Calculated properties

Task: estimate the r²SCAN result for Pb2S5SeZn4 [R3m, no. 160].
Answer: calculated electronic band gap 0.7 eV

Q: What does r²SCAN give for Ta4Rh3Au [I4/mmm]?
A: The mean atomic volume is 16 Å3/atom.